{"compound": "vacuum-separated Hf0.5Zr0.5O2 (100) slab containing 6 cation planes and constructed from the non-centrosymmetric orthorhombic structure (space group Pca2_1)", "system": "polar axis c, Hf and Zr in alternate planes, 1×2 cell, bare, doped with 1 Zn for Hf and 1 O vacancy per 51 Å² cell, dopants in the middle layers", "method": "PBEsol on r2SCAN+rVV10 geometries", "remark": "not checked against measurements; the doped film is only metastable; includes a rearrangement of a face", "E_sol (wurtzite ZnO consumed, monoclinic HfO2 released) [eV per Zn]": 1.409}